Crystal  Space group  Theory  Bulk modulus [GPa]
K3RbBeP2  R3m  PBEsol  18
MgTi4InN2  P-6m2  PBEsol  127
In₂SSe₂  Imm2  PBEsol  24
Ga₂SnTe  I4̄2d  PET-MAD-S 1.6 (machine-learned potential)  40
B4NP3  P3m1  GFN1-xTB (tight binding)  194
Ca4PSbBr2  P2/m  PBEsol  33
BaNi₂Si  Pmmn  PBEsol  70
Mg₂AuIn  P4/mmm  PET-OMAD-S (machine-learned potential)  64
HfMoZn₄  F4̄3m  PBEsol  156
LiHg₂TlSe₄  I4̄2m  PET-MAD-S 1.6 (machine-learned potential)  37
Ta₂NbTiN₄  Pmm2  PET-OMat-S (machine-learned potential)  310
Ti₂NbC₂Si  P6̄m2  PBEsol  212
Ta2CB  P-6m2  HSE06  238
KLiWO4  I-4  PBEsol  20
ordered Sc₀.₈Ga₀.₂N  Immm  SevenNet-0 (machine-learned potential)  206
Hf₃TiCN₃  Pm3̄m  PBEsol  280
Au₃AsSe₄  P4̄3m  PBEsol  71
Zr₃GeO₈  Pmmm  BEEF-vdW  187
LaAgAs  P6₃/mmc  PET-MAD-S 1.6 (machine-learned potential)  69
ordered Sc₀.₄In₀.₂Al₀.₄N  C2/m  PBEsol  209
La₂W₄PbSiGe₂C₂  I4mm  PBEsol  167
SrLa₂S₂H₄  I4/mmm  SevenNet-0 (machine-learned potential)  65
Hf₂N₂Te  Immm  MACE-MPA-0 (machine-learned potential)  89
AcAg₂BSeS₃  P1  SevenNet-0 (machine-learned potential)  55